{"compound": "Ta3V3FeIr", "space_group": "R3", "method": "r2SCAN", "density of states N(E) averaged over approximately EF ± 0.4 eV [states/eV per atom]": 0.689, "VRH shear modulus G [GPa]": 114.7, "Young's modulus (Voigt–Reuss–Hill average) [GPa]": 296.9, "energy of mixing ΔE_mix (reference states: V6FeIr and Ta6FeIr, both in space group Pm-3) [meV per atom]": 29.57, "polycrystalline Poisson's ratio ν (Hill average)": 0.294, "aggregate compressional wave velocity VP [km/s]": 5.444}
{"compound": "cubic Au1 In2", "space_group": "Fm-3m, no. 225", "system": "Hg replacing Au (Hg_Au), site fraction 1/8", "method": "PBEsol", "density of states N(E) averaged over approximately EF ± 0.4 eV [states/eV per atom]": 0.323}
{"compound": "orthorhombic As2 C2 Nb1 Ti5", "space_group": "Amm2, no. 38", "method": "r2SCAN", "density of states N(E) averaged over approximately EF ± 0.4 eV [states/eV per atom]": 0.443, "energy of mixing ΔE_mix (reference states: Nb3CAs and Ti3CAs, both in space group Cmcm) [meV per atom]": -8.596}
{"compound": "TiPd9Al2", "space_group": "P4/mmm", "system": "neutral Pd vacancy (site 2 of 4), 48-atom cell", "method": "PBEsol", "density of states N(E) averaged over approximately EF ± 0.4 eV [states/eV per atom]": 0.574}
{"compound": "Ta2Nb4As3P3", "space_group": "P1", "method": "PBEsol", "remark": "doubtful: it relaxed to a cell whose proportions differ from the given one's by over 8%", "density of states N(E) averaged over approximately EF ± 0.4 eV [states/eV per atom]": 0.234}
{"compound": "tetragonal Bi1 In1", "space_group": "P4/nmm, no. 129", "system": "Al replacing In (Al_In), site fraction 1/16", "method": "r2SCAN", "density of states N(E) averaged over approximately EF ± 0.4 eV [states/eV per atom]": 0.314}
{"compound": "tetragonal C3 Hf1 Nb1 Ta1", "space_group": "P4mm, no. 99", "system": "neutral C vacancy (V_C) (next to 4 Nb and 2 Ta), supercell of 48 atoms", "method": "PBEsol", "density of states N(E) averaged over approximately EF ± 0.4 eV [states/eV per atom]": 0.293}
{"compound": "LaY5Sb4As2", "space_group": "P1", "method": "MS-PBEl", "density of states N(E) averaged over approximately EF ± 0.4 eV [states/eV per atom]": 0.146}